Calculated properties

Compound & Case & Theory & Remark & E − [0.75 E(rutile TiO$_2$) + 0.25 E(rutile GeO$_2$)] [meV per formula unit] \\
\hline
periodic (110) heterostructure of rutile-structured TiO$_2$ and GeO$_2$ & 3 and 1 cation planes in turn, stress-free & HSE06 on r2SCAN+rVV10 geometries & not checked against measurements & 27.4 \\